{"formula": "B3 (zinc blende) Al0.67Sc0.33N containing 18.8 at.% substitutional Ca (cation-site basis) and 6.25% compensating V_N (N-site basis)", "case": "fully relaxed, single Al23Sc16Ca9N45 SQS", "xc": "HSE06 on r2SCAN+rVV10 geometries", "remark": "this method missed its lab check", "calculated electronic band gap (counting any defect levels) [eV]": 2.08}
{"formula": "anatase-type TiO2 with Ti-site co-doping by 4 In and 4 Sb per 8 formula units", "case": "lowest-energy configuration found, relaxed to zero stress, space group I-4m2", "xc": "DD-PBE0 on r2SCAN+rVV10 geometries", "remark": "not checked against measurements", "calculated electronic band gap [eV]": 3.58}
{"formula": "monoclinic P21/c ZrO2 co-doped with Ga (12.5%) and Ta (12.5%) on the cation sublattice", "case": "fully relaxed, single Zr24Ga4Ta4O64 SQS", "xc": "LDA", "remark": "not checked against measurements", "calculated electronic band gap (counting any defect levels) [eV]": 3.18}
{"formula": "Hf0.5Zr0.5O2 + 6.25 at.% Sc (cation basis), orthorhombic Pbca, antipolar, with 1.56% of O sites empty to balance the dopant charge", "case": "in-plane cell vectors of the polar phase's (001) plane scaled by 0% biaxial strain, own orientation of lowest energy, one special quasi-random Hf15Zr15Sc2O63 cell", "xc": "HSE06 on r2SCAN+rVV10 geometries", "remark": "not checked against measurements", "calculated electronic band gap (counting any defect levels) [eV]": 5.12}
{"formula": "wurtzite GaN with 8.33% B on the cation sublattice", "case": "(0001) film, +3% biaxial strain, one Ga44B4N48 SQS", "xc": "HSE06 on r2SCAN+rVV10 geometries", "remark": "this method missed its lab check", "calculated electronic band gap (counting any defect levels) [eV]": 3.11}
{"formula": "vacancy-compensated Zn-doped ZrO2 (monoclinic, P21/c) with 9.38% Zn on cation sites and 4.69% vacancies on O sites", "case": "fully relaxed, single Zr29Zn3O61 SQS", "xc": "PBEsol", "remark": "not checked against measurements", "calculated electronic band gap (counting any defect levels) [eV]": 3.42}
{"formula": "sphalerite-structure GaN:Yb (16.7 at.% of cations)", "case": "fully relaxed, single Ga40Yb8N48 SQS", "xc": "LDA", "remark": "the same calculation in HSE06 missed its lab check; 4f levels left out", "calculated electronic band gap (counting any defect levels) [eV]": 2.08}
{"formula": "Zr-substituted wurtzite AlN (cation-site fraction 18.8%) with compensating cation vacancies (cation-site fraction 6.25%)", "case": "fully relaxed, single Al36Zr9N48 SQS", "xc": "HSE06 on r2SCAN+rVV10 geometries", "remark": "this method missed its lab check", "calculated electronic band gap (counting any defect levels) [eV]": 3.52}